| compound | space group | case | functional | remark | result | measured |
|---|---|---|---|---|---|---|
| MnZn2 | Fd-3m | (210) surface | r2SCAN | - | surface energy 1.43 J/m² | - |
| Dy₂MoO₅ | C2/m | - | HSE06 | 4f levels left out | calculated band gap 1.20 eV | - |
| Mg₅NiPdO₈ | Immm | - | HSE06 | - | formation energy -1.98 eV per atom | - |
| Cu₁₅Fe₃Sc₁₆Ti₂O₃₇N₂ | P-62m | - | r2SCAN+U | - | density 4.55 g/cm³ | - |
| P2O5 | C2 | - | r2SCAN+rVV10, harmonic | - | lowest optical phonon at Γ (negative if imaginary) by r2SCAN 157 cm⁻¹; highest phonon at Γ without the LO shift by r2SCAN 1399 cm⁻¹; lowest phonon among the waves that double the cell (negative if imaginary) by r2SCAN 47 cm⁻¹; most imaginary phonon (negative, or 0 if there is none) by r2SCAN 0 cm⁻¹; top of the phonon spectrum by r2SCAN 1439 cm⁻¹; mean phonon frequency by r2SCAN 568 cm⁻¹ | - |
| MnAlOsO6 | P-421m | - | r2SCAN | - | formation energy -2.00 eV per atom | - |
| Ba3Sb2P4 | P21 | - | r2SCAN | - | volume 32.0 Å³ per atom | - |
| LaTa₂NbN₆ | Pnma | - | HSE06 | - | formation energy -1.21 eV per atom | - |
| Ni₃Pd₆Sb | P4/nmm | - | r2SCAN | - | density 10.90 g/cm³; cohesive energy 4.23 eV/atom; states at Fermi level 0.784 per eV per atom | - |
| NiFe2SiO6 | Cmcm | - | r2SCAN+U | - | largest atomic moment 4.02 μB; magnetisation 0.00 T; lead of parallel spins over the best other order -108.2 meV per magnetic atom | - |
| CeNb₂Sb₄ | P2₁/m | - | r2SCAN+rVV10 | - | net magnetic moment 0.00 μB per atom | - |
| MgGa₂GeO₆ | C2/c | - | r2SCAN | - | calculated least direct gap 3.34 eV | - |
| Sc₃Hf₄N₈ | C2/m | - | r2SCAN | - | volume 12.1 Å³ per atom | - |
| Be₄SiC₃ | I-4m2 | - | r2SCAN | - | volume 7.6 Å³ per atom | - |
| SrCuC | C2/m | - | r2SCAN | - | net magnetic moment 0.00 μB per atom | - |
| Cu₂GeMoO₆ | Ima2 | - | r2SCAN | - | density 4.93 g/cm³; cohesive energy 4.92 eV/atom | - |
| CaSiAs₂S₆ | P-1 | - | r2SCAN | - | formation energy -0.74 eV per atom | - |
| ZrV₂S₅ | C2/m | - | r2SCAN+rVV10 | - | density 4.10 g/cm³; energy above competing phases 93 meV/atom; cohesive energy 5.27 eV/atom; states at Fermi level 0.28 per eV per atom | - |
| FeCo2Ga2Ge | Cmmm | - | revTPSS | - | density 7.72 g/cm³; states at Fermi level 0.36 per eV per atom | - |
| Mn₄C | Pm-3m | - | r2SCAN | - | density 6.02 g/cm³; energy above competing phases -29 meV/atom; cohesive energy 4.18 eV/atom; states at Fermi level 0.42 per eV per atom | - |
| CrTc₂O₂F₇ | C2/c | - | r2SCAN+U | - | formation energy -2.46 eV per atom | - |
| AlB2-type ZrB2 | P6/mmm | - | the RPA on the bulk modulus (on r2SCAN's orbitals) | - | bulk modulus by the RPA 246 GPa | bulk modulus 218 GPa |
| Sr4CoP3 | P21/m | - | r2SCAN | - | net magnetic moment 0.00 μB per atom | - |
| Ba₃YWAs₅ | P-1 | - | HSE06 | - | calculated least direct gap 1.13 eV; density 5.62 g/cm³ | - |